Computed values

NbPtIn (F-43m)
functional: RPA@r2SCAN
formation energy: -0.47 eV per atom

Ca2CuO2Br (R-3m)
functional: LDA+U
computed band gap: 3.25 eV